First-principles data

r²SCAN gives zirconium nitride (space group No. 225) (under hydrostatic tension) (remark: past the first instability in r2SCAN) a minimum Zr–N distance at maximum stress among atoms that are neighbors in the unstrained crystal of 2.66 angstrom and a max. Zr-N interatomic distance at max. stress (zero-strain neighbor list) of 2.66 angstrom.